CoHfNiSi₂ (I4̄m2, no. 119), neutral Va_Hf, calculated in a cell of 25 atoms by DFT-PBEsol => density of electronic states g(E) within roughly 0.4 eV on either side of the Fermi level 0.641 states/eV per atom
ZnIn2 (I4/mcm), (101) surface, 10.9 Å film by DFT-PBEsol => vacuum work function 4.1 eV